At the SevenNet-l3i5 (machine-learned potential) level, ScBi2AlO6 in R3 shows an elastic tensor component C44 of 50.15 GPa, an isotropic Poisson ratio (VRH) of 0.339, an isotropic aggregate VP of 5.327 km s⁻¹, a transverse elastic wave velocity in the polycrystal of 2.627 km s⁻¹ and a ΘD (elastic) of 369.9 K.
At the SevenNet-l3i5 (machine-learned potential) level, Cs2WBr3I3 in R3m, No. 160 shows an elastic tensor component C44 of 3.18 GPa, an isotropic Poisson ratio (VRH) of 0.330, an isotropic aggregate VP of 1.724 km s⁻¹, a transverse elastic wave velocity in the polycrystal of 0.869 km s⁻¹ and a ΘD (elastic) of 83.69 K.
At the GFN1-xTB (tight binding) level, SnCSi6 in R3m, No. 160 shows an elastic tensor component C44 of 27.51 GPa.
At the MACE-MPA-0 (machine-learned potential) level, Mn2Cu3Ni3 in P-4m2 shows an elastic tensor component C44 of 103.5 GPa, an isotropic Poisson ratio (VRH) of 0.297, an isotropic aggregate VP of 5.480 km s⁻¹, a transverse elastic wave velocity in the polycrystal of 2.943 km s⁻¹ and a ΘD (elastic) of 426.6 K.
According to MACE-MPA-0 (machine-learned potential), HfTa3C2O2 in P3m1, No. 156 has an elastic tensor component C44 of 47.11 GPa.
According to SevenNet-l3i5 (machine-learned potential), SrCdO2 in R-3m, No. 166 has an elastic tensor component C44 of 34.47 GPa, an isotropic Poisson ratio (VRH) of 0.345, an isotropic aggregate VP of 4.679 km s⁻¹, a transverse elastic wave velocity in the polycrystal of 2.278 km s⁻¹ and a ΘD (elastic) of 305.6 K.
At the SevenNet-0 (machine-learned potential) level, TaNb5N6 in P-6m2 shows an elastic tensor component C44 of 138.8 GPa, an isotropic Poisson ratio (VRH) of 0.371, an isotropic aggregate VP of 6.789 km s⁻¹, a transverse elastic wave velocity in the polycrystal of 3.075 km s⁻¹ and a ΘD (elastic) of 465.5 K.
At the MACE-MPA-0 (machine-learned potential) level, Cu3Co3Ni4 in P4mm, No. 99 shows an elastic tensor component C44 of 116.9 GPa.
At the PET-OMat-S (machine-learned potential) level, PbVO2Se in P4/mmm shows an elastic tensor component C44 of 25.32 GPa.
According to SevenNet-l3i5 (machine-learned potential), SnSi5Ge6 in P3m1, No. 156 has an elastic tensor component C44 of 24.54 GPa, an isotropic Poisson ratio (VRH) of 0.309, an empirical-model Hv of 4.504 GPa, an isotropic aggregate VP of 5.104 km s⁻¹, a transverse elastic wave velocity in the polycrystal of 2.683 km s⁻¹ and a ΘD (elastic) of 313.2 K.
At the PET-OMat-S (machine-learned potential) level, Zr2AgIn in P4mm, No. 99 shows an elastic tensor component C44 of 38.84 GPa and an isotropic Poisson ratio (VRH) of 0.420.
At the DFT (LDA) level, 2H-indium(III) arsenide shows an elastic tensor component C44 of 22.27 GPa.
At the MACE-MPA-0 (machine-learned potential) level, VMnFe4 in P-6m2, No. 187 shows an elastic tensor component C44 of 61.39 GPa.
At the PET-OMat-S (machine-learned potential) level, ordered Hg0.5Zn0.5S in P63mc, No. 186 shows an elastic tensor component C44 of 21.64 GPa, an isotropic Poisson ratio (VRH) of 0.324, an isotropic aggregate VP of 3.868 km s⁻¹, a transverse elastic wave velocity in the polycrystal of 1.974 km s⁻¹ and a ΘD (elastic) of 230.2 K.
At the MACE-MPA-0 (machine-learned potential) level, lithium gallium sulfide (LiGaS2) in P3m1, No. 156 shows an elastic tensor component C44 of 19.10 GPa, an isotropic Poisson ratio (VRH) of 0.291, an isotropic aggregate VP of 5.101 km s⁻¹, a transverse elastic wave velocity in the polycrystal of 2.768 km s⁻¹ and a ΘD (elastic) of 334.8 K.
Experiment gives Na (Im-3m) a C44 of 4.19 GPa (single crystal, 299 K, adiabatic) and a Poisson's ratio of 0.342 (bcc). According to DFT (LDA), bcc elemental sodium has an elastic tensor component C44 of 7.02 GPa and an isotropic Poisson ratio (VRH) of 0.352.
At the DFT-PBEsol level, Hf5SiN8 in F-43m shows an elastic tensor component C44 of 110.7 GPa, an isotropic Poisson ratio (VRH) of 0.302, an isotropic aggregate VP of 6.170 km s⁻¹, a transverse elastic wave velocity in the polycrystal of 3.286 km s⁻¹ and a ΘD (elastic) of 475.2 K.
At the PET-OMat-S (machine-learned potential) level, MgNi3O4 in R-3m, No. 166 shows an elastic tensor component C44 of 97.74 GPa, an isotropic Poisson ratio (VRH) of 0.269, an isotropic aggregate VP of 7.097 km s⁻¹, a transverse elastic wave velocity in the polycrystal of 3.987 km s⁻¹ and a ΘD (elastic) of 624.2 K.
At the Stillinger-Weber (force field) level, ordered Hg0.625Zn0.375S0.875Se0.125 in P3m1, No. 156 shows an elastic tensor component C44 of 23.71 GPa, an isotropic Poisson ratio (VRH) of 0.346, an isotropic aggregate VP of 4.130 km s⁻¹, a transverse elastic wave velocity in the polycrystal of 2.005 km s⁻¹ and a ΘD (elastic) of 234.7 K.
According to PET-MAD-S 1.6 (machine-learned potential), TlGaF4 in I-4m2, No. 119 has an elastic tensor component C44 of 13.19 GPa, an isotropic Poisson ratio (VRH) of 0.326, an isotropic aggregate VP of 2.724 km s⁻¹, a transverse elastic wave velocity in the polycrystal of 1.383 km s⁻¹ and a ΘD (elastic) of 178.8 K.
According to r²SCAN+D3(BJ)-ATM, rutile VO2 in P42/mnm has an elastic tensor component C44 of 133.1 GPa, a largest atomic spin magnetic moment of 0.886 μ_B and an isotropic Poisson ratio (VRH) of 0.283.
At the MACE-MPA-0 (machine-learned potential) level, NbMoN2 in P-3m1, No. 164 shows an elastic tensor component C44 of 151.2 GPa, an isotropic Poisson ratio (VRH) of 0.301, an isotropic aggregate VP of 8.482 km s⁻¹, a transverse elastic wave velocity in the polycrystal of 4.526 km s⁻¹ and a ΘD (elastic) of 688.3 K.
According to PET-MAD-S 1.6 (machine-learned potential), MgCu2TiTe4 in I-4, No. 82 has an elastic tensor component C44 of 15.46 GPa, an isotropic Poisson ratio (VRH) of 0.398, an isotropic aggregate VP of 3.558 km s⁻¹, a transverse elastic wave velocity in the polycrystal of 1.466 km s⁻¹ and a ΘD (elastic) of 161.2 K.
At the SevenNet-0 (machine-learned potential) level, Li2PtC2 in P-3m1, No. 164 shows an elastic tensor component C44 of 11.88 GPa and an isotropic Poisson ratio (VRH) of 0.333.